Computed values

According to PBEsol, Al2 Ir1 (space group Fm-3m) has a formation energy from the elements of -0.66 eV atom⁻¹.
At the PBEsol+D3 level, Ca1 Cd2 K2 Te4 (space group C2/m) (remark: doubtful: it includes the strain energy of another functional's geometry) shows a formation energy from the elements of -0.96 eV atom⁻¹.
At the HSE06 level, Ba1 F6 Si1 (space group R-3m) (+3% strain along [0001], no Poisson relaxation) shows a calculated lowest direct bandgap of 9.780 eV, a strain energy per atom of 3.871 meV atom⁻¹ and a longitudinal stress in uniaxial tension (+) or compression (−) of 2.879 GPa.
According to r2SCAN, Ge5 Si1 (space group I-4m2) (remark: without LO-TO splitting) has a highest-frequency Γ mode without LO–TO splitting of 400 cm^-1.
At the r2SCAN level, N1 Ni1 Si1 Y1 (space group P4/nmm) (lattice parameters set to LaNiSiN values) shows a ρ(300 K) of 39.7 μΩ cm.
At the vdW-DF-cx level, ordered HfSe2Br0.5Cl1.5 (space group P1) (remark: doubtful: it includes the strain energy of another functional's geometry) shows a formation energy from the elements of -1.34 eV atom⁻¹.
According to r²SCAN+rVV10, Sn2MnTe4 (space group C2/m) has a density of states within about 0.4 eV of the Fermi energy of 0.418 states/eV per atom, a spin polarization P close to the Fermi level of 5.05 % and a largest local spin magnetic moment μ_spin of 4.311 Bohr magnetons.
At the r2SCAN level, ordered CdS0.2Te0.8 (space group I-4) shows a lowest Γ-point phonon frequency excluding acoustic modes (imaginary reported as negative) of 41.30 cm^-1.
At the rev-vdW-DF2 level, C1 N4 Ti2 V3 (space group P-6m2) shows a V/N of 9.2 Å3/atom.
At the PBEsol+SOC level, In1 O2 V1 (space group R-3m) shows a net magnetization of 0.43 μB per atom.
At the PBEsol level, Cu1 Ir1 Ru1 (space group P4/nmm) shows a density of states within about 0.2 eV of the Fermi energy of 0.753 states/eV per atom, a Voigt–Reuss–Hill shear modulus of 149.7 GPa, a Hill Young's modulus EH of 379.5 GPa, a single-crystal elastic constant C11 of 534.6 GPa, a single-crystal elastic constant C12 of 144.2 GPa and a single-crystal elastic constant C13 of 199.0 GPa.
According to r2SCAN, ordered Ga0.5Al0.5P0.5As0.5 (space group R3m) has a calculated lowest direct bandgap of 1.678 eV.